Calculated properties

[DFT (r2SCAN)] ordered Ba0.5Sr0.5Si [#38]: modulus of the strontium nuclear quadrupole coupling e²Qq/h = 20.5 MHz, highest NQR transition frequency for Sr = 3.31 MHz
[DFT (r2SCAN)] BrF8H2Rb [#12]: modulus of the hydrogen nuclear quadrupole coupling e²Qq/h = 0.255 MHz, highest NQR transition frequency for H = 0.191 MHz, zz component of the Br electric-field-gradient tensor in its principal axis system = 1.43 ×10²¹ V/m², ηQ(Br) = 0.36, modulus of the bromine nuclear quadrupole coupling e²Qq/h = 10.7 MHz, highest NQR transition frequency for Br = 5.46 MHz
[DFT (r2SCAN)] La3Mg3Pd2Pt [#189]: modulus of the magnesium nuclear quadrupole coupling e²Qq/h = 4.37 MHz, highest NQR transition frequency for Mg = 1.30 MHz, zz component of the Pd electric-field-gradient tensor in its principal axis system = 9.98 ×10²¹ V/m², ηQ(Pd) = 0.00, modulus of the palladium nuclear quadrupole coupling e²Qq/h = 159 MHz, highest NQR transition frequency for Pd = 47.8 MHz
[DFT (r2SCAN)] CsTaN2 [I-42d]: modulus of the tantalum nuclear quadrupole coupling e²Qq/h = 164 MHz, highest NQR transition frequency for Ta = 35.1 MHz, zz component of the N electric-field-gradient tensor in its principal axis system = -2.16 ×10²¹ V/m², ηQ(N) = 0.12, modulus of the nitrogen nuclear quadrupole coupling e²Qq/h = 1.07 MHz, highest NQR transition frequency for N = 0.832 MHz
[r2SCAN+rVV10] LaRhSr [#166]: modulus of the lanthanum nuclear quadrupole coupling e²Qq/h = 6.60 MHz, highest NQR transition frequency for La = 1.41 MHz, zz component of the Rh electric-field-gradient tensor in its principal axis system = -2.19 ×10²¹ V/m², ηQ(Rh) = 0.00
[DFT (r2SCAN)] CuY8Zn2 [#12]: modulus of the zinc nuclear quadrupole coupling e²Qq/h = 12.4 MHz, highest NQR transition frequency for Zn = 3.55 MHz
[r2SCAN+rVV10] S4SeTl2 [#12]: modulus of the sulfur nuclear quadrupole coupling e²Qq/h = 34.0 MHz, highest NQR transition frequency for S = 18.8 MHz
[DFT (r2SCAN)] ordered NiRhAs0.5P0.5 [#99]: modulus of the arsenic nuclear quadrupole coupling e²Qq/h = 32.4 MHz, highest NQR transition frequency for As = 16.2 MHz, zz component of the P electric-field-gradient tensor in its principal axis system = -2.22 ×10²¹ V/m², ηQ(P) = 0.00